Computed values

hybrid DFT (HSE06) gives Li5Ti2TaSi3O15 (Cmme) a calculated band gap of 5.17 eV.
DFT (r2SCAN) predicts that the (11-26) face of SrThO3 (strontium thorate) (R3c) has a surface energy of 1.21 J/m2.
DFT (r2SCAN) gives ordered Sr0.5Ca0.5F2 (P4/mmm) a bulk modulus of 81 GPa.
hybrid DFT (HSE06) predicts that ordered K0.5Na0.5TaO3 (R3m) has a calculated band gap of 3.78 eV.
DFT (r2SCAN) predicts that a (11-20)-oriented NiPtSn surface (P63/mmc) (treated as non-magnetic) has a work function of 4.75 eV.
DFT (r2SCAN) gives CsBa2La4Al3Ti2Ta2O22 (P4/mmm) a density of 6.56 g/cm³ and a cohesive energy of 6.74 eV/atom.
r2SCAN+rVV10 gives a (010)-oriented Sc2SiAs surface (Cmcm) a surface energy of 0.98 J/m2.
hybrid DFT (HSE06) predicts that CdGeO3 ilmenite (R-3) has a calculated least direct gap of 3.52 eV and a calculated band gap with spin-orbit coupling of 3.36 eV.